{"compound": "K2AuBi", "space_group": "Cmcm", "system": "Si substituting for Bi, 1 in 8", "method": "mTASK", "net spin magnetic moment per cell [Bohr magnetons]": 1, "highest spin magnetic moment among all atomic sites [Bohr magnetons]": 0.201}